When Mn at the Ti position (Mn_Ti) in anatase (titanium(IV) oxide) (charge 0, spin 3/2, about D2d symmetry, nucleus: O with 1 Mn at 1.89 Å and 2 Ti at 1.94 to 1.95 Å, 1.89 Å from the atom with the most spin, mean of 2 alike) is calculated with DD-PBE0 on HSE06 geometries, the isotropic ¹⁷O hyperfine coupling a is -0.12 MHz, the axial ¹⁷O hyperfine coupling b (A∥ = a + 2b) is 3.22 MHz, the quadrupole coupling eQVzz/h of ¹⁷O is 2.86 MHz and the net spin on the atom (in its Voronoi cell) is 0.012 electrons.

We ran DD-PBE0 on HSE06 geometries on the Ta-Zr pair (Ta_Hf–Zr_Hf) in orthorhombic hafnium(IV) oxide (HfO2) [Pca2_1] (charge 0, spin 1/2, about C1 symmetry, nucleus: O with 1 Ta at 2.02 Å, 1 Zr at 2.14 Å and 1 Hf at 2.15 Å, 2.02 Å from the atom with the most spin) (remark: the electron may be partly the host's own) and found that its isotropic ¹⁷O hyperfine coupling a is 3.71 MHz, its axial ¹⁷O hyperfine coupling b (A∥ = a + 2b) is -2.71 MHz, its quadrupole coupling eQVzz/h of ¹⁷O is 2.42 MHz and its net spin on the atom (in its Voronoi cell) is 0.036 electrons.

When Zr on Al's site next to interstitial H in alpha-Al2O3 [R-3c] (charge -2, spin 1, about C3 symmetry, nucleus: O with 3 Al at 1.79 to 1.88 Å and 1 Zr at 2.15 Å, 2.15 Å from the atom with the most spin, mean of 3 alike) is calculated with PBEsol on HSE06 geometries (remark: not a gapped ground state in this method), the isotropic ¹⁷O hyperfine coupling a is 0.32 MHz, the axial ¹⁷O hyperfine coupling b (A∥ = a + 2b) is 2.28 MHz, the quadrupole coupling eQVzz/h of ¹⁷O is 2.32 MHz and the net spin on the atom (in its Voronoi cell) is 0.092 electrons.

We ran PBEsol on HSE06 geometries on Rh at the Ga position (Rh_Ga) in β-gallium sesquioxide [C2/m] (charge +1, spin 1/2, on the Ga site with 6 O at a mean 2.00 Å, about Cs symmetry, nucleus: O with 2 Ga at 1.86 to 1.98 Å and 1 Rh at 1.97 Å, 1.97 Å from the atom with the most spin, mean of 2 alike) and found that its isotropic ¹⁷O hyperfine coupling a is -5.06 MHz, its axial ¹⁷O hyperfine coupling b (A∥ = a + 2b) is -10.3 MHz, its quadrupole coupling eQVzz/h of ¹⁷O is 5.48 MHz and its net spin on the atom (in its Voronoi cell) is 0.062 electrons.

When Y at the Ge position (Y_Ge) in rutile germanium(IV) oxide (charge +1, spin 1, about C2v symmetry, nucleus: O with 3 Ge at 1.88 to 1.92 Å, 2.59 Å from the atom with the most spin, mean of 4 alike) is calculated with PBEsol on HSE06 geometries (remark: not a gapped ground state in this method), the isotropic ¹⁷O hyperfine coupling a is -2.10 MHz, the axial ¹⁷O hyperfine coupling b (A∥ = a + 2b) is -5.15 MHz, the quadrupole coupling eQVzz/h of ¹⁷O is 6.69 MHz and the net spin on the atom (in its Voronoi cell) is 0.064 electrons.

When Sc at the Sn position (Sc_Sn) in rutile tin(IV) oxide (charge +1, spin 1, about C2v symmetry, nucleus: O with 2 Sn at 2.18 Å and 1 Sc at 2.27 Å, with the most spin, mean of 2 alike) is calculated with PBEsol on HSE06 geometries (remark: not a gapped ground state in this method), the isotropic ¹⁷O hyperfine coupling a is -9.80 MHz, the axial ¹⁷O hyperfine coupling b (A∥ = a + 2b) is -38.2 MHz, the quadrupole coupling eQVzz/h of ¹⁷O is -5.44 MHz and the net spin on the atom (in its Voronoi cell) is 0.536 electrons.

When Mn at the Zr position (Mn_Zr) in baddeleyite (zirconium(IV) oxide) (charge +2, spin 1/2, about C1 symmetry, nucleus: O with 3 Zr at 2.06 to 2.14 Å, 5.3 Å from the atom with the most spin) is calculated with HSE06 hybrid DFT (remark: the ground state is unsure; may be spin-contaminated), the isotropic ¹⁷O hyperfine coupling a is 10.3 MHz, the axial ¹⁷O hyperfine coupling b (A∥ = a + 2b) is 11.8 MHz, the quadrupole coupling eQVzz/h of ¹⁷O is -0.60 MHz, the field-gradient asymmetry η is 0.85, the net spin on the atom (in its Voronoi cell) is -0.069 electrons and the net s spin on the atom (in its PAW sphere) is -0.002 electrons.

When Ge on Si's site next to interstitial Cu in alpha-quartz SiO2 [P3221] (charge 0, spin 1/2, about C1 symmetry, nucleus: O with 1 Si at 1.60 Å and 1 Ge at 1.76 Å, 3.75 Å from the atom with the most spin) is calculated with PBEsol on HSE06 geometries (remark: this charge is never the stable one), the isotropic ¹⁷O hyperfine coupling a is -21.1 MHz, the axial ¹⁷O hyperfine coupling b (A∥ = a + 2b) is -3.63 MHz, the quadrupole coupling eQVzz/h of ¹⁷O is -6.11 MHz and the net spin on the atom (in its Voronoi cell) is 0.022 electrons.

We ran HSE06 hybrid DFT on the Hf-vacancy pair (Hf_La–V_La) in A-type lanthanum sesquioxide (charge -3, spin 1/2, about C1 symmetry, nucleus: O with 4 La at 2.32 to 2.45 Å, 4.65 Å from the atom with the most spin) (remark: not fully relaxed; probably depends on the cell's size) and found that its isotropic ¹⁷O hyperfine coupling a is -2.29 MHz, its axial ¹⁷O hyperfine coupling b (A∥ = a + 2b) is -4.07 MHz, its quadrupole coupling eQVzz/h of ¹⁷O is 1.01 MHz, its field-gradient asymmetry η is 0.74, its net spin on the atom (in its Voronoi cell) is 0.078 electrons and its net p spin on the atom (in its PAW sphere) is 0.016 electrons.

We ran PBEsol on HSE06 geometries on Ag at the Ti position (Ag_Ti) in tetragonal strontium titanium trioxide [I4/mcm] (charge -2, spin 1/2, about Ci symmetry, nucleus: O with 1 Ti at 1.76 Å, 1 Ag at 2.24 Å and 3 Sr at 2.50 to 3.01 Å, 2.24 Å from the atom with the most spin, mean of 2 alike) (remark: some of the distortion may be the host's own) and found that its isotropic ¹⁷O hyperfine coupling a is -4.53 MHz, its axial ¹⁷O hyperfine coupling b (A∥ = a + 2b) is -2.75 MHz, its quadrupole coupling eQVzz/h of ¹⁷O is -1.22 MHz and its net spin on the atom (in its Voronoi cell) is 0.013 electrons.

When B on Mg's site next to B on Mg's site in MgO [Fm-3m] (charge +1, spin 1/2, about C2 symmetry, nucleus: O with 1 B at 1.49 Å and 5 Mg at 2.10 to 2.41 Å, 1.49 Å from the atom with the most spin, mean of 2 alike) is calculated with DD-PBE0 on HSE06 geometries (remark: this charge is never the stable one), the isotropic ¹⁷O hyperfine coupling a is -25.3 MHz, the axial ¹⁷O hyperfine coupling b (A∥ = a + 2b) is -10.6 MHz, the quadrupole coupling eQVzz/h of ¹⁷O is -4.56 MHz and the net spin on the atom (in its Voronoi cell) is 0.059 electrons.

We ran PBEsol on HSE06 geometries on the N-Sc pair (N_O–Sc_Hf) in hafnium zirconate (HfZrO4) [Pc] (polar orthorhombic phase, Hf and Zr in alternate (001) planes, charge +3, spin 1/2, on the O site with 2 Hf and 1 Zr at a mean 2.11 Å, about C1 symmetry, nucleus: O with 1 N at 1.34 Å, 1 Sc at 2.14 Å, 1 Zr at 2.37 Å and 1 Hf at 2.85 Å, 1.34 Å from the atom with the most spin) and found that its isotropic ¹⁷O hyperfine coupling a is -8.55 MHz, its axial ¹⁷O hyperfine coupling b (A∥ = a + 2b) is -33.7 MHz, its quadrupole coupling eQVzz/h of ¹⁷O is -11.2 MHz and its net spin on the atom (in its Voronoi cell) is 0.195 electrons.

When the Si-vacancy pair (Si_Hf–V_O) in zircon-type hafnium(IV) silicate (charge -1, spin 1/2, about C1 symmetry, nucleus: O with 2 Si at 1.66 to 1.74 Å and 1 Hf at 2.30 Å, 1.74 Å from the atom with the most spin) is calculated with PBEsol on HSE06 geometries, the isotropic ¹⁷O hyperfine coupling a is -56.4 MHz, the axial ¹⁷O hyperfine coupling b (A∥ = a + 2b) is -6.82 MHz, the quadrupole coupling eQVzz/h of ¹⁷O is -4.74 MHz and the net spin on the atom (in its Voronoi cell) is 0.043 electrons.

When the N-Zn pair (N_O–Zn_In) in c-diindium trioxide (charge +1, spin 1/2, on the In site with 6 O at a mean 2.19 Å, about C1 symmetry, nucleus: O with 1 Zn at 2.02 Å and 3 In at 2.13 to 2.24 Å, 3.16 Å from the atom with the most spin) is calculated with r2SCAN on HSE06 geometries (remark: in a test radical the isotropic part was over 25% off the all-electron value), the isotropic ¹⁷O hyperfine coupling a is -11.0 MHz and the axial ¹⁷O hyperfine coupling b (A∥ = a + 2b) is -4.12 MHz.

When Cu on Zn's site next to S on O's site in wurtzite ZnO [P63mc] (charge +1, spin 1, about Cs symmetry, nucleus: O with 4 Zn at 1.95 to 1.98 Å, 5.34 Å from the atom with the most spin, mean of 2 alike) is calculated with r2SCAN on HSE06 geometries (remark: another electronic state than HSE06's; in a test radical the isotropic part was over 25% off the all-electron value), the isotropic ¹⁷O hyperfine coupling a is -3.27 MHz and the axial ¹⁷O hyperfine coupling b (A∥ = a + 2b) is -1.97 MHz.

We ran r2SCAN on HSE06 geometries on the N-P pair (N_O–P_Si) in tetragonal zirconium(IV) silicate (ZrSiO4) [I4_1/amd] (charge -1, spin 1/2, about C1 symmetry, nucleus: O with 1 Si at 1.61 Å and 2 Zr at 2.19 to 2.21 Å, 2.21 Å from the atom with the most spin) (remark: this charge is never the stable one; in a test radical the isotropic part was over 25% off the all-electron value) and found that its isotropic ¹⁷O hyperfine coupling a is 2.24 MHz and its axial ¹⁷O hyperfine coupling b (A∥ = a + 2b) is -0.86 MHz.